NH3 adsorbed on Ir(111) precovered with 3.1 acac per nm², 1.61 nm² cell, acac: acetylacetonate by rev-vdW-DF2 (remark: the layer rearranges into a higher form than its reference, and a lower one may exist; the layer has a lower arrangement that the search missed; the search may have missed a lower arrangement of the layer) -> shortest bond from adsorbate N to surface Ir 2.13 Å, longest N-H bond length within the adsorbate 1.04 Å